Relaxed structures from a DFT study of the etch step *Cu + *OH + HCl(g) → *Cu-Cl + H2O(g) (HCl turning OH into H2O; once the site has reacted with 1 HCl) on bare Cu2O(111)

They can include metastable forms, forms that only their symmetry keeps from distorting, and reference structures, such as a clean host or a free molecule. Many lattices were held, and may come from another functional. Learned potentials proposed many of the starting structures, and made any amorphous part.

A slab (1 Cl, 64 Cu, 1 H and 32 O atoms), relaxed in r2SCAN+rVV10 with the first 48 atoms held:
98
Lattice="11.9648 0 0 -5.9824 10.3618 0 0 0 22.5" pbc="T T F"
O 3.5 1.739 6
O 9.482 1.739 6
O 0.509 6.92 6
O 6.491 6.92 6
Cu -1.04 2.603 6.627
Cu 4.942 2.603 6.627
Cu -4.031 7.784 6.627
Cu 1.951 7.784 6.627
Cu 3.378 0.077 6.687
Cu 9.361 0.077 6.687
Cu 2.124 2.662 6.716
Cu 8.107 2.662 6.716
Cu 0.387 5.258 6.687
Cu 6.369 5.258 6.687
Cu -0.867 7.843 6.716
Cu 5.116 7.843 6.716
O 0.505 3.472 7.111
O 6.487 3.472 7.111
O -2.486 8.653 7.111
O 3.496 8.653 7.111
Cu -2.011 4.684 7.224
Cu 3.971 4.684 7.224
Cu -5.002 9.865 7.224
Cu 0.98 9.865 7.224
O -0.15 0.395 8.472
O 5.833 0.395 8.472
O -3.141 5.576 8.472
O 2.841 5.576 8.472
Cu 0.05 3.676 8.914
Cu 6.032 3.676 8.914
Cu -2.941 8.857 8.914
Cu 3.041 8.857 8.914
Cu 1.334 1.229 9.211
Cu 4.325 1.218 9.158
Cu 7.316 1.229 9.211
Cu 10.307 1.218 9.158
Cu -1.658 6.41 9.211
Cu 1.334 6.399 9.158
Cu 4.325 6.41 9.211
Cu 7.316 6.399 9.158
Cu 2.772 3.872 9.252
Cu 8.754 3.872 9.252
Cu -0.219 9.053 9.252
Cu 5.763 9.053 9.252
O 2.842 2.11 9.836
O 8.824 2.11 9.836
O -0.149 7.291 9.836
O 5.833 7.291 9.836
O 5.756 3.763 10.738
O -3.268 8.974 10.73
O 2.743 8.962 10.74
O -0.22 3.827 10.752
Cu 7.26 4.737 11.245
Cu 1.22 9.865 11.29
Cu 4.25 9.892 11.291
Cu 5.742 2.043 11.442
Cu 4.27 4.61 11.428
Cu -1.686 4.715 11.429
Cu 2.791 7.242 11.43
Cu -3.219 7.26 11.448
Cu -4.726 9.921 11.38
Cu -0.223 2.118 11.47
Cu 1.282 4.656 11.475
Cu -1.764 9.805 11.452
Cu 8.828 1.822 11.668
Cu 2.796 1.972 11.663
Cu 5.807 6.976 11.671
Cu -0.154 7.265 11.671
O 5.727 0.312 12.097
O 11.701 0.383 12.076
O 2.811 5.516 12.105
O 8.764 5.525 12.087
Cu 8.412 4.107 13.291
Cu 5.566 9.343 13.347
O 8.952 1.286 13.468
O 2.72 1.853 13.491
O 5.865 6.444 13.475
O -0.155 7.243 13.518
Cu 2.61 0.029 13.737
Cu 1.21 2.918 13.651
Cu -0.175 5.394 13.661
Cu -1.784 8.083 13.742
Cu 0.534 9.97 13.684
Cu 7.239 7.64 13.815
Cu 4.404 2.491 13.877
Cu 10.222 2.526 13.885
Cu 6.013 4.656 13.927
Cu 2.546 5.197 13.912
Cu 7.401 2.114 14.024
Cu 4.417 7.397 14.103
Cu 1.485 7.797 14.135
Cu 3.022 9.906 14.067
O -3.374 8.695 14.341
O -0.388 3.66 14.44
O 5.969 2.992 14.628
O 3.061 8.291 14.867
H -0.17 3.743 15.384
Cl 2.178 4.727 15.924

A slab (1 Cl, 64 Cu, 1 H and 32 O atoms), relaxed in r2SCAN+rVV10 with the first 48 atoms held:
98
Lattice="11.9648 0 0 -5.9824 10.3618 0 0 0 22.5" pbc="T T F"
O 3.5 1.739 6
O 9.482 1.739 6
O 0.509 6.92 6
O 6.491 6.92 6
Cu -1.04 2.603 6.627
Cu 4.942 2.603 6.627
Cu -4.031 7.784 6.627
Cu 1.951 7.784 6.627
Cu 3.378 0.077 6.687
Cu 9.361 0.077 6.687
Cu 2.124 2.662 6.716
Cu 8.107 2.662 6.716
Cu 0.387 5.258 6.687
Cu 6.369 5.258 6.687
Cu -0.867 7.843 6.716
Cu 5.116 7.843 6.716
O 0.505 3.472 7.111
O 6.487 3.472 7.111
O -2.486 8.653 7.111
O 3.496 8.653 7.111
Cu -2.011 4.684 7.224
Cu 3.971 4.684 7.224
Cu -5.002 9.865 7.224
Cu 0.98 9.865 7.224
O -0.15 0.395 8.472
O 5.833 0.395 8.472
O -3.141 5.576 8.472
O 2.841 5.576 8.472
Cu 0.05 3.676 8.914
Cu 6.032 3.676 8.914
Cu -2.941 8.857 8.914
Cu 3.041 8.857 8.914
Cu 1.334 1.229 9.211
Cu 4.325 1.218 9.158
Cu 7.316 1.229 9.211
Cu 10.307 1.218 9.158
Cu -1.658 6.41 9.211
Cu 1.334 6.399 9.158
Cu 4.325 6.41 9.211
Cu 7.316 6.399 9.158
Cu 2.772 3.872 9.252
Cu 8.754 3.872 9.252
Cu -0.219 9.053 9.252
Cu 5.763 9.053 9.252
O 2.842 2.11 9.836
O 8.824 2.11 9.836
O -0.149 7.291 9.836
O 5.833 7.291 9.836
O -0.257 3.815 10.746
O 5.706 3.782 10.732
O -3.249 8.942 10.742
O 2.771 8.971 10.741
Cu 4.227 4.765 11.276
Cu -1.71 9.842 11.275
Cu -4.731 9.9 11.301
Cu 5.743 2.066 11.445
Cu 7.218 4.595 11.429
Cu 1.219 4.696 11.429
Cu -3.256 7.223 11.437
Cu 4.251 9.889 11.396
Cu -0.226 2.107 11.463
Cu -1.751 4.642 11.481
Cu 2.755 7.255 11.456
Cu 1.281 9.83 11.452
Cu 2.761 1.791 11.657
Cu 8.751 1.98 11.66
Cu 5.759 6.998 11.67
Cu -0.239 7.229 11.67
O 5.74 0.327 12.072
O 11.744 0.379 12.091
O 2.714 5.526 12.115
O 8.683 5.496 12.114
Cu 3.102 4.13 13.336
O 2.635 1.255 13.45
Cu 5.99 9.375 13.39
O 8.755 1.868 13.489
O 5.651 6.512 13.478
O -0.291 7.157 13.516
Cu -0.901 9.848 13.644
Cu 8.85 0.046 13.738
Cu -1.668 2.887 13.662
Cu -0.273 5.307 13.656
Cu 4.261 7.689 13.807
Cu 1.299 8.067 13.757
Cu 1.341 2.467 13.882
Cu 7.089 2.542 13.88
Cu 5.504 4.726 13.936
Cu 8.969 5.168 13.917
Cu 4.147 2.141 14.024
Cu 7.121 7.418 14.118
Cu -1.915 7.738 14.148
Cu -3.416 9.879 14.061
O 2.883 8.712 14.338
O -0.039 3.571 14.438
O 5.54 3.066 14.646
O -3.47 8.279 14.888
H -0.237 3.665 15.385
Cl -2.565 4.737 15.927

A slab (1 Cl, 64 Cu, 1 H and 32 O atoms), relaxed in r2SCAN+rVV10 with the first 48 atoms held:
98
Lattice="11.9648 0 0 -5.9824 10.3618 0 0 0 22.5" pbc="T T F"
O 3.5 1.739 6
O 9.482 1.739 6
O 0.509 6.92 6
O 6.491 6.92 6
Cu -1.04 2.603 6.627
Cu 4.942 2.603 6.627
Cu -4.031 7.784 6.627
Cu 1.951 7.784 6.627
Cu 3.378 0.077 6.687
Cu 9.361 0.077 6.687
Cu 2.124 2.662 6.716
Cu 8.107 2.662 6.716
Cu 0.387 5.258 6.687
Cu 6.369 5.258 6.687
Cu -0.867 7.843 6.716
Cu 5.116 7.843 6.716
O 0.505 3.472 7.111
O 6.487 3.472 7.111
O -2.486 8.653 7.111
O 3.496 8.653 7.111
Cu -2.011 4.684 7.224
Cu 3.971 4.684 7.224
Cu -5.002 9.865 7.224
Cu 0.98 9.865 7.224
O -0.15 0.395 8.472
O 5.833 0.395 8.472
O -3.141 5.576 8.472
O 2.841 5.576 8.472
Cu 0.05 3.676 8.914
Cu 6.032 3.676 8.914
Cu -2.941 8.857 8.914
Cu 3.041 8.857 8.914
Cu 1.334 1.229 9.211
Cu 4.325 1.218 9.158
Cu 7.316 1.229 9.211
Cu 10.307 1.218 9.158
Cu -1.658 6.41 9.211
Cu 1.334 6.399 9.158
Cu 4.325 6.41 9.211
Cu 7.316 6.399 9.158
Cu 2.772 3.872 9.252
Cu 8.754 3.872 9.252
Cu -0.219 9.053 9.252
Cu 5.763 9.053 9.252
O 2.842 2.11 9.836
O 8.824 2.11 9.836
O -0.149 7.291 9.836
O 5.833 7.291 9.836
O -0.265 3.832 10.745
O 5.702 3.772 10.731
O -3.247 8.951 10.742
O 2.769 8.97 10.739
Cu 4.222 4.754 11.275
Cu -1.705 9.845 11.273
Cu -4.728 9.907 11.302
Cu 5.753 2.056 11.44
Cu 7.212 4.591 11.424
Cu 1.212 4.703 11.435
Cu -3.262 7.231 11.435
Cu 4.248 9.904 11.373
Cu -0.235 2.126 11.464
Cu -1.758 4.66 11.479
Cu 2.751 7.255 11.454
Cu 1.281 9.821 11.458
Cu 2.734 1.815 11.661
Cu 8.758 1.973 11.662
Cu 5.751 6.979 11.668
Cu -0.252 7.259 11.668
O 5.746 0.32 12.08
O -0.223 0.39 12.07
O 2.713 5.527 12.113
O 8.67 5.503 12.106
Cu 3.102 4.15 13.351
Cu 5.921 9.366 13.356
O 2.573 1.305 13.459
O 8.774 1.844 13.49
O 5.64 6.466 13.473
O -0.323 7.225 13.513
Cu 8.885 0.021 13.741
Cu 10.288 2.9 13.672
Cu -0.309 5.377 13.665
Cu 1.304 8.074 13.747
Cu -0.997 9.952 13.662
Cu 4.258 7.648 13.813
Cu 1.294 2.533 13.88
Cu 7.1 2.503 13.879
Cu 5.5 4.681 13.939
Cu 8.94 5.185 13.912
Cu 4.117 2.139 14.032
Cu 7.085 7.421 14.103
Cu -1.958 7.795 14.128
Cu -3.479 9.927 14.062
O 2.895 8.686 14.343
O -0.076 3.645 14.445
O 5.545 3.018 14.642
O -3.522 8.315 14.866
H -0.278 3.731 15.392
Cl -2.647 4.734 15.925

A slab (2 Cl, 64 Cu and 31 O atoms), relaxed in r2SCAN+rVV10 with the first 48 atoms held:
97
Lattice="11.9648 0 0 -5.9824 10.3618 0 0 0 22.5" pbc="T T F"
O 3.5 1.739 6
O 9.482 1.739 6
O 0.509 6.92 6
O 6.491 6.92 6
Cu -1.04 2.603 6.627
Cu 4.942 2.603 6.627
Cu -4.031 7.784 6.627
Cu 1.951 7.784 6.627
Cu 3.378 0.077 6.687
Cu 9.361 0.077 6.687
Cu 2.124 2.662 6.716
Cu 8.107 2.662 6.716
Cu 0.387 5.258 6.687
Cu 6.369 5.258 6.687
Cu -0.867 7.843 6.716
Cu 5.116 7.843 6.716
O 0.505 3.472 7.111
O 6.487 3.472 7.111
O -2.486 8.653 7.111
O 3.496 8.653 7.111
Cu -2.011 4.684 7.224
Cu 3.971 4.684 7.224
Cu -5.002 9.865 7.224
Cu 0.98 9.865 7.224
O -0.15 0.395 8.472
O 5.833 0.395 8.472
O -3.141 5.576 8.472
O 2.841 5.576 8.472
Cu 0.05 3.676 8.914
Cu 6.032 3.676 8.914
Cu -2.941 8.857 8.914
Cu 3.041 8.857 8.914
Cu 1.334 1.229 9.211
Cu 4.325 1.218 9.158
Cu 7.316 1.229 9.211
Cu 10.307 1.218 9.158
Cu -1.658 6.41 9.211
Cu 1.334 6.399 9.158
Cu 4.325 6.41 9.211
Cu 7.316 6.399 9.158
Cu 2.772 3.872 9.252
Cu 8.754 3.872 9.252
Cu -0.219 9.053 9.252
Cu 5.763 9.053 9.252
O 2.842 2.11 9.836
O 8.824 2.11 9.836
O -0.149 7.291 9.836
O 5.833 7.291 9.836
O -0.238 3.739 10.729
O 5.717 3.938 10.716
O 2.644 9.054 10.708
O -3.158 8.927 10.75
Cu -1.702 9.925 11.339
Cu 4.239 4.832 11.37
Cu -4.67 9.732 11.435
Cu 4.169 9.826 11.413
Cu 1.233 10.017 11.417
Cu -0.21 2.039 11.492
Cu 5.76 2.246 11.451
Cu -1.708 4.607 11.452
Cu 1.223 4.606 11.484
Cu 7.241 4.672 11.488
Cu -3.172 7.22 11.472
Cu 2.694 7.361 11.451
Cu 2.814 1.881 11.667
Cu 8.79 2.128 11.683
Cu -0.142 7.098 11.673
Cu 5.707 7.226 11.663
O 11.736 0.232 11.967
O 2.688 5.614 12.013
O 5.715 0.522 12.058
O 8.764 5.494 12.144
O 2.821 1.627 13.494
O 8.851 2.21 13.521
O -0.056 6.823 13.5
O 5.613 7.19 13.497
Cu 2.797 4.573 13.577
Cu -0.454 9.754 13.562
Cu 1.186 2.708 13.694
Cu -1.287 2.892 13.695
Cu 7.196 3.013 13.735
Cu 0.122 4.889 13.703
Cu 4.08 8.186 13.73
Cu 8.715 0.392 13.756
Cu -0.201 0.6 13.765
Cu -2.539 5.156 13.838
Cu 5.52 5.363 13.797
Cu 7.289 7.925 13.775
Cu 1.28 8.034 13.812
Cu 4.242 2.699 13.887
Cu -1.611 7.708 13.948
Cu -2.991 10.192 13.869
O 5.647 3.674 14.41
O 2.637 9.064 14.358
O -3.125 8.504 14.489
Cl -1.433 4.616 15.559
Cl 0.154 1.424 15.654

A slab (2 Cl, 64 Cu and 31 O atoms), relaxed in r2SCAN+rVV10 with the first 48 atoms held:
97
Lattice="11.9648 0 0 -5.9824 10.3618 0 0 0 22.5" pbc="T T F"
O 3.5 1.739 6
O 9.482 1.739 6
O 0.509 6.92 6
O 6.491 6.92 6
Cu -1.04 2.603 6.627
Cu 4.942 2.603 6.627
Cu -4.031 7.784 6.627
Cu 1.951 7.784 6.627
Cu 3.378 0.077 6.687
Cu 9.361 0.077 6.687
Cu 2.124 2.662 6.716
Cu 8.107 2.662 6.716
Cu 0.387 5.258 6.687
Cu 6.369 5.258 6.687
Cu -0.867 7.843 6.716
Cu 5.116 7.843 6.716
O 0.505 3.472 7.111
O 6.487 3.472 7.111
O -2.486 8.653 7.111
O 3.496 8.653 7.111
Cu -2.011 4.684 7.224
Cu 3.971 4.684 7.224
Cu -5.002 9.865 7.224
Cu 0.98 9.865 7.224
O -0.15 0.395 8.472
O 5.833 0.395 8.472
O -3.141 5.576 8.472
O 2.842 5.576 8.472
Cu 0.05 3.676 8.914
Cu 6.032 3.676 8.914
Cu -2.941 8.857 8.914
Cu 3.041 8.857 8.914
Cu 1.334 1.229 9.211
Cu 4.325 1.218 9.158
Cu 7.316 1.229 9.211
Cu 10.308 1.218 9.158
Cu -1.658 6.41 9.211
Cu 1.334 6.399 9.158
Cu 4.325 6.41 9.211
Cu 7.316 6.399 9.158
Cu 2.772 3.872 9.252
Cu 8.754 3.872 9.252
Cu -0.219 9.053 9.252
Cu 5.763 9.053 9.252
O 2.842 2.11 9.836
O 8.824 2.11 9.836
O -0.149 7.291 9.836
O 5.833 7.291 9.836
O 5.698 3.671 10.734
O -0.332 3.974 10.684
O 2.859 9.013 10.742
O -3.312 9.083 10.72
Cu -1.703 9.815 11.298
Cu 5.802 1.949 11.427
Cu 4.247 4.588 11.424
Cu 7.153 4.6 11.41
Cu 1.182 4.747 11.44
Cu 2.812 7.294 11.409
Cu -3.317 7.375 11.413
Cu -4.758 10.035 11.383
Cu 4.292 10.017 11.359
Cu -1.811 4.791 11.46
Cu 1.344 9.772 11.466
Cu -0.296 2.346 11.566
Cu 2.604 2.025 11.673
Cu 8.818 1.988 11.68
Cu 5.756 7.057 11.664
Cu -0.278 7.31 11.68
O 2.777 5.549 12.003
O 8.572 5.634 12.008
O 5.801 0.215 12.074
O -0.237 0.593 12.077
O 2.308 1.948 13.509
O 8.943 1.865 13.515
O 5.73 6.756 13.495
O -0.387 7.299 13.52
Cu 5.619 9.732 13.523
Cu 4.726 0.216 13.636
Cu -1.619 3.213 13.579
Cu 0.888 3.269 13.588
Cu -0.381 5.337 13.587
Cu 7.239 2.562 13.73
Cu 5.671 4.934 13.749
Cu 8.994 0.042 13.785
Cu 4.027 2.563 13.815
Cu -2.974 5.302 13.767
Cu 2.24 5.381 13.763
Cu 1.295 8.036 13.756
Cu 4.254 7.782 13.898
Cu 7.13 7.866 13.945
Cu -1.967 8.176 13.895
Cu 2.351 0.163 13.96
O 5.64 3.21 14.269
O 2.828 8.724 14.421
O -3.489 8.849 14.608
Cl -2.164 4.532 15.55
Cl 1.367 4.614 15.531

A slab (2 Cl, 64 Cu and 31 O atoms), relaxed in r2SCAN+rVV10 with the first 48 atoms held:
97
Lattice="11.9648 0 0 -5.9824 10.3618 0 0 0 22.5" pbc="T T F"
O 3.5 1.739 6
O 9.482 1.739 6
O 0.509 6.92 6
O 6.491 6.92 6
Cu -1.04 2.603 6.627
Cu 4.942 2.603 6.627
Cu -4.031 7.784 6.627
Cu 1.951 7.784 6.627
Cu 3.378 0.077 6.687
Cu 9.361 0.077 6.687
Cu 2.124 2.662 6.716
Cu 8.107 2.662 6.716
Cu 0.387 5.258 6.687
Cu 6.369 5.258 6.687
Cu -0.867 7.843 6.716
Cu 5.116 7.843 6.716
O 0.505 3.472 7.111
O 6.487 3.472 7.111
O -2.486 8.653 7.111
O 3.496 8.653 7.111
Cu -2.011 4.684 7.224
Cu 3.971 4.684 7.224
Cu -5.002 9.865 7.224
Cu 0.98 9.865 7.224
O -0.15 0.395 8.472
O 5.833 0.395 8.472
O -3.141 5.576 8.472
O 2.841 5.576 8.472
Cu 0.05 3.676 8.914
Cu 6.032 3.676 8.914
Cu -2.941 8.857 8.914
Cu 3.041 8.857 8.914
Cu 1.334 1.229 9.211
Cu 4.325 1.218 9.158
Cu 7.316 1.229 9.211
Cu 10.307 1.218 9.158
Cu -1.658 6.41 9.211
Cu 1.334 6.399 9.158
Cu 4.325 6.41 9.211
Cu 7.316 6.399 9.158
Cu 2.772 3.872 9.252
Cu 8.754 3.872 9.252
Cu -0.219 9.053 9.252
Cu 5.763 9.053 9.252
O 2.842 2.11 9.836
O 8.824 2.11 9.836
O -0.149 7.291 9.836
O 5.833 7.291 9.836
O -0.258 3.847 10.723
O 5.679 3.77 10.726
O -3.258 9.006 10.734
O 2.778 9 10.731
Cu 4.207 4.755 11.272
Cu -1.709 9.87 11.292
Cu -4.734 9.95 11.326
Cu 5.767 2.056 11.432
Cu 7.198 4.61 11.364
Cu -3.25 7.282 11.398
Cu 4.247 9.94 11.369
Cu -0.253 2.169 11.495
Cu -1.741 4.669 11.453
Cu 1.206 4.67 11.502
Cu 2.745 7.294 11.452
Cu 1.289 9.83 11.462
Cu 2.656 1.896 11.675
Cu 8.811 2.002 11.679
Cu 5.756 6.98 11.675
Cu -0.258 7.249 11.68
O 8.685 5.527 11.979
O 5.761 0.327 12.077
O -0.237 0.435 12.075
O 2.704 5.563 12.082
Cu 5.886 9.436 13.384
O 2.401 1.582 13.5
O 8.874 1.891 13.513
Cu 1.085 3.009 13.511
Cu 3.183 4.378 13.464
O 5.683 6.508 13.495
O -0.329 7.19 13.524
Cu -0.392 5.271 13.577
Cu 8.93 0.057 13.724
Cu -1.641 3.124 13.65
Cu 1.298 8.055 13.709
Cu -1.074 10.162 13.689
Cu 7.161 2.516 13.829
Cu 8.698 5.23 13.796
Cu 4.275 7.667 13.815
Cu 4.04 2.253 13.994
Cu 5.578 4.712 13.973
Cu -1.946 7.917 14.016
Cu -3.53 10.166 13.986
Cu 7.118 7.527 14.077
O 2.886 8.704 14.284
O 5.566 2.995 14.548
O -3.493 8.521 14.722
Cl -0.133 3.749 15.217
Cl 8.346 4.989 15.825

A slab (2 Cl, 64 Cu and 31 O atoms), relaxed in r2SCAN+rVV10 with the first 48 atoms held:
97
Lattice="11.9648 0 0 -5.9824 10.3618 0 0 0 22.5" pbc="T T F"
O 3.5 1.739 6
O 9.482 1.739 6
O 0.509 6.92 6
O 6.491 6.92 6
Cu -1.04 2.603 6.627
Cu 4.942 2.603 6.627
Cu -4.031 7.784 6.627
Cu 1.951 7.784 6.627
Cu 3.378 0.077 6.687
Cu 9.361 0.077 6.687
Cu 2.124 2.662 6.716
Cu 8.107 2.662 6.716
Cu 0.387 5.258 6.687
Cu 6.369 5.258 6.687
Cu -0.867 7.843 6.716
Cu 5.116 7.843 6.716
O 0.505 3.472 7.111
O 6.487 3.472 7.111
O -2.486 8.653 7.111
O 3.496 8.653 7.111
Cu -2.011 4.684 7.224
Cu 3.971 4.684 7.224
Cu -5.002 9.865 7.224
Cu 0.98 9.865 7.224
O -0.15 0.395 8.472
O 5.833 0.395 8.472
O -3.141 5.576 8.472
O 2.841 5.576 8.472
Cu 0.05 3.676 8.914
Cu 6.032 3.676 8.914
Cu -2.941 8.857 8.914
Cu 3.041 8.857 8.914
Cu 1.334 1.229 9.211
Cu 4.325 1.218 9.158
Cu 7.316 1.229 9.211
Cu 10.307 1.218 9.158
Cu -1.658 6.41 9.211
Cu 1.334 6.399 9.158
Cu 4.325 6.41 9.211
Cu 7.316 6.399 9.158
Cu 2.772 3.872 9.252
Cu 8.754 3.872 9.252
Cu -0.219 9.053 9.252
Cu 5.763 9.053 9.252
O 2.842 2.11 9.836
O 8.824 2.11 9.836
O -0.149 7.291 9.836
O 5.833 7.291 9.836
O 5.687 3.753 10.727
O -0.293 4.071 10.694
O -3.312 8.99 10.74
O 2.887 8.999 10.75
Cu 5.808 1.994 11.308
Cu -1.744 9.796 11.316
Cu 4.247 4.653 11.442
Cu -1.833 4.757 11.428
Cu 1.233 4.804 11.434
Cu -3.324 7.231 11.357
Cu -4.733 10.025 11.356
Cu 4.313 10.009 11.36
Cu -0.306 2.388 11.451
Cu 7.132 4.62 11.5
Cu 2.829 7.295 11.46
Cu 1.39 9.828 11.461
Cu 8.579 2.027 11.658
Cu 2.557 2.166 11.669
Cu 5.911 7.123 11.669
Cu -0.136 7.465 11.683
O 5.779 0.244 11.956
O -0.224 0.64 11.978
O 8.618 5.512 12.137
O 2.778 5.558 12.096
Cu 4.789 0.928 13.411
Cu 10.092 3.07 13.365
O 8.456 2.046 13.492
O 2.088 2.283 13.476
O 6.084 6.971 13.512
O -0.074 7.774 13.512
Cu -2.569 6.411 13.602
Cu 5.894 9.988 13.566
Cu 0.648 3.527 13.665
Cu 8.931 0.294 13.771
Cu 6.757 2.719 13.801
Cu 5.65 5.208 13.828
Cu 1.671 8.36 13.769
Cu 2.4 0.503 13.911
Cu 2.421 5.62 13.9
Cu 4.621 8.005 13.908
Cu 3.727 2.975 13.959
Cu -4.494 8.124 13.956
Cu -1.671 8.59 13.957
Cu -0.23 6.071 14.298
O 3.241 9.003 14.421
O 5.321 3.569 14.509
O -3.224 9.235 14.609
Cl -0.99 4.167 15.086
Cl 1.837 5.888 15.89

A slab (1 Cl, 64 Cu, 1 H and 32 O atoms), relaxed in r2SCAN+rVV10 with the first 48 atoms held:
98
Lattice="11.9648 0 0 -5.9824 10.3618 0 0 0 25" pbc="T T F"
O 3.5 1.739 6
O 9.482 1.739 6
O 0.509 6.92 6
O 6.491 6.92 6
Cu -1.04 2.603 6.627
Cu 4.942 2.603 6.627
Cu -4.031 7.784 6.627
Cu 1.951 7.784 6.627
Cu 3.378 0.077 6.687
Cu 9.361 0.077 6.687
Cu 2.124 2.662 6.716
Cu 8.107 2.662 6.716
Cu 0.387 5.258 6.687
Cu 6.369 5.258 6.687
Cu -0.867 7.843 6.716
Cu 5.116 7.843 6.716
O 0.505 3.472 7.111
O 6.487 3.472 7.111
O -2.486 8.653 7.111
O 3.496 8.653 7.111
Cu -2.011 4.684 7.224
Cu 3.971 4.684 7.224
Cu -5.002 9.865 7.224
Cu 0.98 9.865 7.224
O -0.15 0.395 8.472
O 5.833 0.395 8.472
O -3.141 5.576 8.472
O 2.841 5.576 8.472
Cu 0.05 3.676 8.914
Cu 6.032 3.676 8.914
Cu -2.941 8.857 8.914
Cu 3.041 8.857 8.914
Cu 1.334 1.229 9.211
Cu 4.325 1.218 9.158
Cu 7.316 1.229 9.211
Cu 10.307 1.218 9.158
Cu -1.658 6.41 9.211
Cu 1.334 6.399 9.158
Cu 4.325 6.41 9.211
Cu 7.316 6.399 9.158
Cu 2.772 3.872 9.252
Cu 8.754 3.872 9.252
Cu -0.219 9.053 9.252
Cu 5.763 9.053 9.252
O 2.842 2.11 9.836
O 8.824 2.11 9.836
O -0.149 7.291 9.836
O 5.833 7.291 9.836
O -0.263 3.833 10.746
O 5.7 3.769 10.732
O -3.247 8.953 10.743
O 2.772 8.974 10.74
Cu 4.221 4.755 11.274
Cu -1.704 9.843 11.278
Cu -4.729 9.906 11.31
Cu 5.752 2.053 11.444
Cu 7.209 4.59 11.426
Cu 1.212 4.706 11.438
Cu -3.263 7.234 11.436
Cu 4.251 9.905 11.381
Cu -0.233 2.128 11.469
Cu -1.757 4.664 11.475
Cu 2.753 7.26 11.458
Cu 1.284 9.822 11.464
Cu 2.733 1.816 11.661
Cu 8.764 1.975 11.663
Cu 5.752 6.983 11.668
Cu -0.253 7.265 11.669
O 5.747 0.318 12.087
O -0.221 0.393 12.078
O 2.714 5.531 12.113
O 8.669 5.504 12.104
Cu 3.104 4.161 13.357
Cu 5.922 9.382 13.378
O 2.574 1.311 13.461
O 8.782 1.852 13.492
O 5.644 6.48 13.473
O -0.321 7.237 13.515
Cu 8.89 0.029 13.746
Cu -1.671 2.907 13.681
Cu -0.305 5.387 13.661
Cu -0.997 9.96 13.673
Cu 4.26 7.659 13.817
Cu 1.305 8.081 13.758
Cu 1.298 2.542 13.881
Cu 7.104 2.515 13.863
Cu 5.505 4.693 13.929
Cu 8.945 5.195 13.911
Cu 4.12 2.146 14.024
Cu 7.091 7.432 14.104
Cu -1.955 7.803 14.14
Cu -3.478 9.936 14.075
O -0.07 3.657 14.446
O 2.897 8.695 14.351
O 5.549 3.028 14.627
O -3.52 8.323 14.875
H -0.27 3.748 15.393
Cl -2.631 4.754 15.925

A slab (2 Cl, 64 Cu, 2 H and 32 O atoms), relaxed in r2SCAN+rVV10 with the first 48 atoms held:
100
Lattice="11.9648 0 0 -5.9824 10.3618 0 0 0 25" pbc="T T F"
O 3.5 1.739 6
O 9.482 1.739 6
O 0.509 6.92 6
O 6.491 6.92 6
Cu -1.04 2.603 6.627
Cu 4.942 2.603 6.627
Cu -4.031 7.784 6.627
Cu 1.951 7.784 6.627
Cu 3.378 0.077 6.687
Cu 9.361 0.077 6.687
Cu 2.124 2.662 6.716
Cu 8.107 2.662 6.716
Cu 0.387 5.258 6.687
Cu 6.369 5.258 6.687
Cu -0.867 7.843 6.716
Cu 5.116 7.843 6.716
O 0.505 3.472 7.111
O 6.487 3.472 7.111
O -2.486 8.653 7.111
O 3.496 8.653 7.111
Cu -2.011 4.684 7.224
Cu 3.971 4.684 7.224
Cu -5.002 9.865 7.224
Cu 0.98 9.865 7.224
O -0.15 0.395 8.472
O 5.833 0.395 8.472
O -3.141 5.576 8.472
O 2.841 5.576 8.472
Cu 0.05 3.676 8.914
Cu 6.032 3.676 8.914
Cu -2.941 8.857 8.914
Cu 3.041 8.857 8.914
Cu 1.334 1.229 9.211
Cu 4.325 1.218 9.158
Cu 7.316 1.229 9.211
Cu 10.307 1.218 9.158
Cu -1.658 6.41 9.211
Cu 1.334 6.399 9.158
Cu 4.325 6.41 9.211
Cu 7.316 6.399 9.158
Cu 2.772 3.872 9.252
Cu 8.754 3.872 9.252
Cu -0.219 9.053 9.252
Cu 5.763 9.053 9.252
O 2.842 2.11 9.836
O 8.824 2.11 9.836
O -0.149 7.291 9.836
O 5.833 7.291 9.836
O 5.756 3.935 10.731
O 2.747 8.943 10.744
O -0.23 3.781 10.761
O -3.191 9.041 10.75
Cu -4.76 9.875 11.296
Cu 1.298 9.952 11.309
Cu 1.28 4.615 11.415
Cu 4.236 4.713 11.434
Cu 7.272 4.76 11.391
Cu 2.737 7.223 11.441
Cu -3.144 7.323 11.441
Cu -1.687 9.937 11.371
Cu -0.25 2.075 11.477
Cu 5.814 2.232 11.453
Cu -1.709 4.646 11.462
Cu 4.229 9.798 11.463
Cu 2.976 2.048 11.659
Cu 8.792 1.995 11.669
Cu -0.125 7.025 11.669
Cu 5.947 7.365 11.664
O 5.785 0.48 12.003
O 11.692 0.338 12.106
O 2.72 5.503 12.128
O -3.183 5.585 12.07
O 8.779 1.907 13.505
O 3.141 1.993 13.494
O -0.016 6.767 13.506
O 6.074 7.451 13.505
Cu 0.176 9.827 13.549
Cu 0.833 0.19 13.627
Cu -1.597 2.937 13.618
Cu 8.684 0.078 13.8
Cu 7.299 2.976 13.8
Cu 4.556 3.125 13.841
Cu 4.364 8.061 13.837
Cu 1.46 2.624 13.863
Cu 8.643 5.182 13.897
Cu 3.462 5.596 13.892
Cu 5.984 5.658 13.921
Cu 1.426 7.831 13.938
Cu -1.38 7.977 13.921
Cu 3.194 0.222 13.999
Cu -4.288 8.248 13.956
O 5.978 3.975 14.537
O 2.848 8.775 14.502
O 0.007 3.538 14.615
Cu -1.028 5.581 14.56
O -2.751 8.909 14.638
H 1.289 4.732 15.328
H -0.204 3.18 15.492
Cl -2.596 4.955 15.95
Cl 2.341 5.307 15.888
